Calculated properties

Calculations on Ag<sub>3</sub>Cu<sub>4</sub>(0 1 0) surface (Cm, No. 8) (5.5 Å slab) with r²SCAN yield an avg. NN distance r<sub>NN</sub> of 2.479 Å, a distance between the top and bottom atomic planes of the slab of 4.227 Å and a shortest interatomic contact of 2.360 Å.